1. the aqueous equilibrium [Al(H2O)6]³⁺ + C4H4O4²⁻ ⇌ [Al(C4H4O4)(H2O)5]⁺ + H2O, ligand, in any protonation state: succinate: DLPNO-CCSD(T)/CBS//B3LYP-D4 plus ωB97M-V/SMD solvation with no outer waters (remark: the same calculation in ωB97M-V/SMD missed its lab check; the method's mean absolute error on like measurements is 9.5 log units) log10 of the binding constant at 25 °C 20.9
2. ligand exchange [Sn(H2O)5]²⁺ + H3SiO4⁻ ⇄ [Sn(H3SiO4)(H2O)3]⁺ + 2 H2O in aqueous medium, ligand, in any protonation state: silicate: ωB97M-V/SMD//B3LYP-D4 with 12 explicit outer waters (remark: this method missed its lab check; the method's mean absolute error on like measurements is 1.8 log units) log10 of the binding constant at 25 °C 6.3, standard Gibbs energy of reaction at 25 °C -36.1 kJ/mol
3. reaction [Ir(H2O)6]³⁺ + NH3 ⇌ [Ir(NH3)(H2O)5]³⁺ + H2O in aqueous solution: PBE0-D3(BJ)/SMD//B3LYP-D4 with no outer waters (remark: the same calculation in ωB97M-V/SMD missed its lab check; the method's mean absolute error on like measurements is 8.8 log units) log10 of the binding constant at 25 °C 16.5
4. ligand-exchange equilibrium [Ru(H2O)6]³⁺ + C5H10NO2S⁻ ⇄ [Ru(C5H10NO2S)(H2O)3]²⁺ + 3 H2O in aqueous medium, ligand, in any protonation state: L-methioninate: r2SCAN-D4/SMD//B3LYP-D4 with no outer waters (remark: the same calculation in ωB97M-V/SMD missed its lab check; the method's mean absolute error on like measurements is 8.8 log units) log10 of the binding constant at 25 °C 41.9
5. reaction [Pd(H2O)4]²⁺ + CH2N5⁻ ⇌ [Pd(CH3N5)(OH)(H2O)2]⁺ + H2O in aqueous solution, ligand, in any protonation state: 5-aminotetrazolate: r2SCAN-D4/SMD//B3LYP-D4 with no outer waters (remark: the same calculation in ωB97M-V/SMD missed its lab check; the method's mean absolute error on like measurements is 8.8 log units) log10 of the binding constant at 25 °C 21.9
6. reaction [Bi(H2O)8]³⁺ + C3H4N2 ⇌ [Bi(C3H4N2)(H2O)7]³⁺ + H2O in aqueous solution, ligand, in any protonation state: pyrazole: ωB97M-V/SMD//B3LYP-D4 with no outer waters (remark: this method missed its lab check; the method's mean absolute error on like measurements is 8.1 log units) log10 of the binding constant at 25 °C 0.8, standard Gibbs energy of reaction at 25 °C -4.8 kJ/mol
7. reaction [Co(H2O)6]²⁺ + C2H3N3 ⇌ [Co(C2H3N3)(H2O)5]²⁺ + H2O in aqueous solution, ligand, in any protonation state: 1,2,4-triazole: PBE0-D3(BJ)/SMD//B3LYP-D4 with no outer waters (remark: the same calculation in ωB97M-V/SMD missed its lab check; the method's mean absolute error on like measurements is 8.8 log units) log10 of the binding constant at 25 °C 2.4
8. aqueous equilibrium [Ce(H2O)9]⁴⁺ + HO2⁻ ⇌ [Ce(HO2)(H2O)7]³⁺ + 2 H2O, ligand, in any protonation state: peroxide: ωB97M-V/SMD//B3LYP-D4 with 12 explicit outer waters (remark: this method missed its lab check; the method's mean absolute error on like measurements is 1.8 log units) log10 of the binding constant at 25 °C 15.0, standard Gibbs energy of reaction at 25 °C -85.7 kJ/mol
9. the aqueous equilibrium [Bi(H2O)8]³⁺ + C2H4NO2⁻ ⇌ [Bi(C2H5NO2)(OH)(H2O)3]²⁺ + 4 H2O, ligand, in any protonation state: glycinate: PBE0-D3(BJ)/SMD//B3LYP-D4 with no outer waters (remark: the same calculation in ωB97M-V/SMD missed its lab check; the method's mean absolute error on like measurements is 8.8 log units) log10 of the binding constant at 25 °C 19.8
10. reaction [Ni(H2O)6]²⁺ + C3H3NS ⇌ [Ni(C3H3NS)(H2O)5]²⁺ + H2O in aqueous solution, ligand, in any protonation state: thiazole: LC-ωPBE-D3(BJ)/SMD//B3LYP-D4 with no outer waters (remark: the same calculation in ωB97M-V/SMD missed its lab check; the method's mean absolute error on like measurements is 8.8 log units) log10 of the binding constant at 25 °C 4.1
11. anation of [PdCl(H2O)3]⁺ by Cl⁻ to yield [PdCl2(H2O)2] and H2O in aqueous medium: ωB97M-V/C-PCM//B3LYP-D4 with no outer waters (remark: the same calculation in ωB97M-V/SMD missed its lab check) log10 of the binding constant at 25 °C 12.9
12. the aqueous equilibrium [IrCl(H2O)5]²⁺ + Cl⁻ ⇌ [IrCl2(H2O)4]⁺ + H2O: LC-ωPBE-D3(BJ)/SMD//B3LYP-D4 with no outer waters (remark: the same calculation in ωB97M-V/SMD missed its lab check; the method's mean absolute error on like measurements is 8.8 log units; a structure keeps a stray imaginary mode) log10 of the binding constant at 25 °C 12.2
13. reaction [Ru(NH3)5(H2O)]³⁺ + NH3 ⇌ [Ru(NH3)6]³⁺ + H2O in aqueous solution: r2SCAN-D4/SMD//B3LYP-D4 with 12 explicit outer waters (remark: the same calculation in ωB97M-V/SMD missed its lab check; the method's mean absolute error on like measurements is 1.9 log units) log10 of the binding constant at 25 °C 4.6
14. reaction [In(H2O)6]³⁺ + C2H3N3 ⇌ [In(C2H3N3)(H2O)5]³⁺ + H2O in aqueous solution, ligand, in any protonation state: 1,2,3-triazole: LC-ωPBE-D3(BJ)/SMD//B3LYP-D4 with no outer waters (remark: the same calculation in ωB97M-V/SMD missed its lab check; the method's mean absolute error on like measurements is 8.8 log units) log10 of the binding constant at 25 °C 3.0
15. [PbF2(H2O)] + F⁻ = [PbF3]⁻ + H2O in water: ωB97M-V/SMD//B3LYP-D4 with 12 explicit outer waters (remark: this method missed its lab check; the method's mean absolute error on like measurements is 1.8 log units) log10 of the binding constant at 25 °C 1.2, standard Gibbs energy of reaction at 25 °C -6.7 kJ/mol
16. the aqueous equilibrium [VOF(H2O)4]⁺ + F⁻ ⇌ [VOF2(H2O)3] + H2O: r2SCAN-D4/SMD//B3LYP-D4 with 12 explicit outer waters (remark: the same calculation in ωB97M-V/SMD missed its lab check; the method's mean absolute error on like measurements is 1.9 log units) log10 of the binding constant at 25 °C 2.3